DFT results

| Formula | Symmetry | Method | Unscreened Drude ħω_p [eV] | Minimum unscreened plasma energy over polarizations [eV] | Plasmonic FOM (−Re ε/Im ε) at 633 nm | αs (opaque sample) [%] | Luminous transmittance of a 10 nm thick film [%] | Width of the energy range where the principal components of Re ε differ in sign [eV] |
|---|---|---|---|---|---|---|---|---|
| RhCu8 | I4/mmm | r²SCAN | 5.90 | 5.66 | 0.66 | 31 | 26 | 0.00 |